According to PET-OMAD-S (machine-learned potential), Pd3CuAu4 (space group Cmmm) has a bulk modulus B of 172 GPa.
According to HSE06 hybrid DFT, Rh4Ni3PtGe4 (space group P-43m) has a bulk modulus B of 192 GPa.
According to r2SCAN meta-GGA, Hf5Zr3N4 (space group Cm) has a bulk modulus B of 176 GPa.
According to PET-MAD-S 1.6 (machine-learned potential), Ra2MgF6 (space group I4/mmm) has a bulk modulus B of 58 GPa.
At the BEEF-vdW level, Ba4SO3 (space group P-43m) shows a bulk modulus B of 40 GPa.
According to DFT (PBEsol), Ba5SnS6 (space group C2/m) has a bulk modulus B of 48 GPa.
At the MACE-MPA-0 (machine-learned potential) level, Pb3SSe2 (space group C2/m) shows a bulk modulus B of 45 GPa.
According to PET-MAD-S 1.6 (machine-learned potential), Ti2CPb (space group C2/m) has a bulk modulus B of 121 GPa.